DFT results

crystal  system  functional  remark  result
clean Si(001)-2×1, strained by −3.0% in its plane  reaction PH3(g) → PH2* + H* (dissociative adsorption) at the two atoms of one dimer (bare Si and bare Si), 2.22 nm² cell  transition-state theory on r2SCAN+rVV10  this method missed its lab check on barriers  log10 of the number of barrier crossings per second per free site from the gas at 1 Torr, 800 °C 4.6; log10 of the number of barrier crossings per second per free site from the gas at 1 Torr, 1000 °C 4.4; log10(k/s⁻¹) from the adsorbed state at 400 °C 7.3; log10(k/s⁻¹) from the adsorbed state at 600 °C 8.5; log10(k/s⁻¹) from the adsorbed state at 800 °C 9.3; log10(k/s⁻¹) from the adsorbed state at 1000 °C 9.8
adsorbate-free RuAl(110)  etch step CHF3(g) → CHF2 (on 2 Ru) + F (on 1 Al and 1 Ru) (CHF3 breaking its C-F bond), 1.00 nm² cell  transition-state theory on RPBE//r2SCAN+rVV10  not checked against measurements; a lower path may exist; its electronic state is in doubt; r2SCAN+rVV10's magnetism here may be an artefact  common logarithm of the reaction frequency per free site in s⁻¹ at 25 °C, gas supplied at 1 Torr -22.5; common logarithm of the reaction frequency per free site in s⁻¹ at 250 °C, gas supplied at 1 Torr -11.3; common logarithm of the reaction frequency per free site in s⁻¹ at 600 °C, gas supplied at 1 Torr -5.0